Simulation summary

| compound | space group | method | computed band gap [eV] |
|---|---|---|---|
| Br1 Ca2 Cl1 H2 O2 | P3m1 | HSE | 5.8 |
| CaFe(SO4)2 | C2/m | HSE | 4.0 |
| Y4GaSi3 | Pmm2 | r²SCAN | 0.0 |
| tetragonal ADA (ammonium dihydrogen arsenate) | - | GW (G0W0 from r²SCAN) | 7.9 |
| F1 H4 K1 O4 | Pbca | HSE | 7.0 |
| Ga9 Pt2 Yb3 | Immm | r²SCAN | 0.0 |
| Ga2 Hf1 Zn2 | Cmcm | r²SCAN | 0.0 |
| La2MgNiO6 | R-3 | HSE | 2.7 |
| Mn3 O10 Si3 | C2/c | HSE | 3.1 |
| Sc4O4S3 | Amm2 | HSE | 2.6 |
| CrCo4Ni | P4/mmm | r²SCAN | 0.0 |
| La3Ga4AmO12 | Pm | HSE | 3.3 |
| Cu1 Mn1 O14 P4 Ra2 | P1 | HSE | 2.6 |
| Cd1 F6 Rb4 | R-3c | HSE | 6.7 |
| Ba3 Mo2 O9 | R-3c | HSE | 4.2 |
| Ba3 Mo1 O6 | C2/m | HSE | 3.3 |
| K3 O8 Pa1 Si2 | P-3m1 | HSE | 4.3 |
| F3 H1 Sr1 | P2_1/c | HSE | 8.9 |
| ZnVO3F | P21/m | HSE | 4.0 |
| Mn2 Te3 | C2/m | HSE | 0.0 |
| Fr4 Pt1 S1 | P4/mmm | HSE | 1.6 |
| C10H12As2Cl4O2S2 | P2_1/c | r²SCAN+rVV10 | 2.8 |
| N1 O1 Sc2 | C2/c | HSE | 0.0 |
| La2 O9 Tc2 | P-1 | HSE | 1.0 |
| C12H10BrNO | P-1 | HSE | 3.5 |
| B1 Pd4 | C2/c | r²SCAN | 0.0 |
| Ag2 Ba1 S2 Se2 Sn1 | C2 | HSE | 1.1 |
| TeSe2 | P-3m1 | HSE | 0.3 |
| Sr2Pd4Si3 | Cmce | HSE | 0.0 |
| Al1 Si2 Zr2 | C2/c | r²SCAN | 0.0 |
| Y9AlSi3S21 | R3 | HSE | 3.1 |
| N2 S1 Sr2 | C2/c | HSE | 1.6 |